Simulation summary

[r2SCAN on HSE06 geometries] cubic O₃Y₂, complex of a Ge dopant on an Y site and a Zr dopant on an Y site, charge +1, spin 1/2, on the Y site with 6 O at a mean 2.28 Å and the Y site with 6 O at a mean 2.28 Å, about C1 symmetry, nucleus: Y with 6 O at 2.22 to 2.37 Å, 3.81 Å from the atom with the most spin (remark: this charge is never the stable one; the isotropic part lacks core polarization): ⁸⁹Y isotropic hyperfine coupling constant = -8.06 MHz, Y-89 axial HFCC b (A∥ = a_iso + 2b) = -0.67 MHz
[DD-PBE0 on HSE06 geometries] w-AlN, complex of an Y dopant on an Al site and an Y dopant on an Al site, charge -1, spin 1/2, about Cs symmetry, nucleus: Y with 5 N at 2.15 to 3.03 Å, part of the defect and with the most spin, mean of 2 alike (remark: hardly checked against measurements for such a metal; the orbital term is left out, and may be large; the isotropic part lacks core polarization): ⁸⁹Y isotropic hyperfine coupling constant = -48.7 MHz, Y-89 axial HFCC b (A∥ = a_iso + 2b) = -11.1 MHz
[r2SCAN on HSE06 geometries] ordered Hf₀.₅Zr₀.₅O₂ [#7], complex of a F dopant on an O site and an Y dopant on a Hf site, polar orthorhombic phase, Hf and Zr in alternate (001) planes, charge +1, spin 1/2, on the O site with 2 Hf and 1 Zr at a mean 2.11 Å, about C1 symmetry, nucleus: Y with 1 F at 2.20 Å and 6 O at 2.20 to 2.35 Å, part of the defect, 2.35 Å from the atom with the most spin (remark: a lower, rearranged state exists; the isotropic part lacks core polarization): ⁸⁹Y isotropic hyperfine coupling constant = 1.31 MHz, Y-89 axial HFCC b (A∥ = a_iso + 2b) = -0.60 MHz
[r2SCAN on HSE06 geometries] A-La₂O₃, complex of a N dopant on an O site and an Y dopant on a La site, charge 0, spin 1/2, on the O site with 6 La at a mean 2.73 Å, about Cs symmetry, nucleus: Y with 6 O at 2.24 to 2.73 Å and 1 N at 2.69 Å, part of the defect, 2.69 Å from the atom with the most spin (remark: the isotropic part lacks core polarization): ⁸⁹Y isotropic hyperfine coupling constant = 4.95 MHz, Y-89 axial HFCC b (A∥ = a_iso + 2b) = -0.47 MHz